a free-standing (101) film of 6 cation layers cut from tetragonal (P42/nmc) ZrO2, indexed on a 3.6 × 3.6 × 5.2 Å cell, bare, doped with 1 Y for Zr and 1 interstitial H per 45 Å² cell, dopants in the second cation layer
functional: r2SCAN on r2SCAN+rVV10 geometries
remark: the same calculation in r2SCAN+rVV10 missed its lab check; the doped film is only metastable with the dopants in the middle
ΔE_seg of Y from the middle of the slab (favorable if < 0): -0.274 eV per Y